Computed values

r²SCAN+U run on SrMgFe2Ti2P6O24 (R3), (10-14) surface plane finished: surface energy = 0.64 J/m^2